Computed values

At the r2SCAN meta-GGA level, AgNb₂F₁₁ (space group Ibam) shows an energy of formation of -3.0 eV/atom. According to r2SCAN meta-GGA, Y3Ni2IrIn3 (space group P-62m) has an energy of formation of -0.6 eV/atom. According to r2SCAN meta-GGA, LiLaS2 (space group P21/c) has an energy of formation of -2.1 eV/atom. According to r²SCAN+rVV10, sodium dipotassium citrate (space group P1̄) has an energy of formation of -1.1 eV/atom. At the r²SCAN+rVV10 level, AsOF (space group P2₁/c) shows an energy of formation of -1.8 eV/atom. At the r2SCAN meta-GGA level, Rb3Li2YF9 (space group P-3m1) shows an energy of formation of -3.2 eV/atom. According to r²SCAN+rVV10, C6H4Au2Cl6N2S2 (space group C2/c) has an energy of formation of -0.2 eV/atom. According to r²SCAN+rVV10, RbK₂BiBr₆ (space group R3) has an energy of formation of -1.5 eV/atom. According to r2SCAN meta-GGA, LuAuIn (space group P6̄2m) has an energy of formation of -0.8 eV/atom. According to r2SCAN meta-GGA, Cs₂MgSn (space group Cmcm) has an energy of formation of -0.3 eV/atom. At the r2SCAN meta-GGA level, CaIrGe₂Si (space group I4mm) shows an energy of formation of -0.6 eV/atom. According to r²SCAN+U+rVV10, TlCrBr₄ (space group C2/c) has an energy of formation of -0.9 eV/atom. At the r2SCAN meta-GGA level, Y₂Rh₃PdGa₄ (space group P4̄m2) shows an energy of formation of -0.9 eV/atom. According to r2SCAN meta-GGA, Sc₆AuIn₃ (space group P2₁/m) has an energy of formation of -0.5 eV/atom. According to r2SCAN meta-GGA, Sr₄Zn₃ (space group R3̄m) has an energy of formation of -0.1 eV/atom. According to r2SCAN meta-GGA, CaAl₂O(BO₃)₂ (space group R32) has an energy of formation of -3.1 eV/atom.